First-principles data

Task: estimate the PBEsol result for BaCdO<sub>2</sub> (P3<sub>1</sub>21) (with the lattice vectors of BaZnO<sub>2</sub>) (remark: without LO-TO splitting).
Answer: highest Γ-point phonon frequency 671 1/cm